Simulation summary

amorphous indium gallium zinc oxide with an atomic ratio of In:Ga:Zn = 10:1:1, In atom (neighbours O at 1.97, 2.09, 2.10, 2.23 and 2.33 Å; nearest metal In at 3.13 Å; 2.97 Å from the defect) at interstitial H (charge 0; as H on metal; nearest metals Zn at 1.8 Å, In at 2.4 Å, Ga at 2.7 Å, In at 3.0 Å and Ga at 3.1 Å) / HSE06 on r2SCAN geometries (remark: a learned potential made the glass; this method's Ga and In couplings were 30 to 70% too small in two measured radicals; the isotropic part lacks core polarization; this form is never the stable one in HSE06) / A_iso(¹¹⁵In): -26.7 MHz / principal ¹¹⁵In hyperfine coupling constant of least magnitude: -25.6 MHz / principal hyperfine parameter A_ii of ¹¹⁵In (second largest in magnitude): -26.3 MHz / ¹¹⁵In hyperfine coupling tensor principal component (largest in magnitude): -28.2 MHz
Cu(100) surface carrying 1.0 adsorbed bromine atoms per nm², with no termination before adsorption, removal of one surface atom as CuBr(g), 1.01 nm² surface cell / RPBE//r2SCAN+rVV10 (remark: not checked against measurements; an upper bound) / removal energy at the easiest site found, with any ligands taken from the surface: 2.92 eV
second transition state in the aqueous oxidation of the Si-Ge bond of SiF3-GeH3 (a cluster model of SiGe) by HO2⁻, 3 further explicit waters, etchant at 1 mol/L, multistep oxidation; at this point: Ge-O forms, Si-Ge breaks, O-O breaks and H transfer / B3LYP-D4/C-PCM / Si–Ge(leaving group) distance: 2.537 angstrom / unsigned wavenumber of the imaginary mode: 458 1/cm
SiF adlayer on the Si-terminated TaSi₂(101̄2) surface, surface cell area 1.53 nm² / rev-vdW-DF2 / Φ at 7.9 adsorbates per nm²: 6.08 eV / layer-averaged Bader charge of the adsorbates at a surface density of 7.9 nm⁻²: -0.14 e / Φ at 9.8 adsorbates per nm²: 6.19 eV / layer-averaged Bader charge of the adsorbates at a surface density of 9.8 nm⁻²: -0.11 e
amorphous In-Ga-Zn oxide (In:Ga:Zn = 5:1:3), In atom (bonded to 6 O; 3.01 Å from the defect) at an O vacancy holding one H (charge +1; as H on metal; the missing O was bonded to 3 In and 1 Zn; nearest metals Zn at 1.6 Å, In at 2.1 Å, In at 2.6 Å, Zn at 3.0 Å and In at 3.0 Å) / DFT-r2SCAN (remark: such values missed their lab check, which had only other elements; a learned potential made the glass) / QCC C_Q for In-115: 189 MHz / EFG asymmetry parameter η: 0.81
regular network O atom close to the interface of amorphous SiO₂ on amorphous InGaZnO₄, 6.4 Å into the amorphous InGaZnO4 from interface 1, total charge +1, reaction: O-H → H on another O, sought towards the channel's middle / r2SCAN + harmonic transition-state theory (remark: one path at one site in one model; only H's modes are counted; no tunnelling; not checked against measurements) / deuterium kinetic isotope effect (k_H/k_D) for the backward reaction at 125 °C: 3.8 / deuterium kinetic isotope effect (k_H/k_D) for the backward reaction at 400 °C: 2.4
originally adsorbate-free Si(111) in the (2×2) adatom/rest-atom reconstruction, with 11.7 H nm⁻² added by adsorption, 1.53 nm² surface cell / r2SCAN+rVV10 (remark: a rebuilt layer, which a real surface needn't reach) / initial mean Bader charge of surface Si later bonded to 1 added H: 0.03 e / mean Bader charge of surface Si bonded to 1 added H, after modification: 0.67 e / average backbond length to Si before the modification for surface Si bound to 1 of the added H (intact backbonds only): 2.383 angstrom / avg. Si-Si back bond length, modified surface, intact bonds, surface Si with 1 added H: 2.347 angstrom
bare CoSi2(111), ending in a Si-Co-Si trilayer, surface Co atom (bonded to 7 Si, and to Cl of the adsorbate; 0.5 Å below the adsorbate-free surface's top heavy atom; one of 2 alike) beside reacted Cl2 (split into 2 × Cl (on Co and Si)), coverage 0.91 per nm² / r2SCAN on r2SCAN+rVV10 geometries (remark: other products may be lower) / Co Bader charge (ground state): -0.78 e / QTAIM charge of Co in the presence of the core hole, including the hole's charge: -0.54 e